Computed values

LDA on r2SCAN+rVV10 geometries run on isolated slab with 6 metal-atom layers built from bulk P42/nmc Hf0.5Zr0.5O2 in the (101) orientation, hkl in the 3.6 × 3.6 × 5.2 Å setting, alternating-plane Hf/Zr ordering, unpassivated, 1 Be-substituted Hf sites and 1 O vacancy per 45 Å² cell, dopants in the second cation layer (remark: the same calculation in r2SCAN+rVV10 missed its lab check; the doped film is only metastable; the doped film is only metastable with the dopants in the middle; includes a rearrangement of a face with the dopants in the middle) finished: segregation energy from the film's middle (negative if favorable) = -1.131 eV per Be